Simulation summary

YB3O6 (C2/c) by r2SCAN+rVV10 → mass per unit volume 3.81 g/cm3, signed distance to the hull of all other phases (positive above) 6 meV/atom, E_coh 7.05 eV atom⁻¹
monoclinic SmLaSiO5 (C2/c, #15) by r2SCAN → mass per unit volume 5.90 g/cm3, signed distance to the hull of all other phases (positive above) 16 meV/atom; vs measured: SmLaSiO5 (P21/c): density 6.1 g/cm³ (solid solution)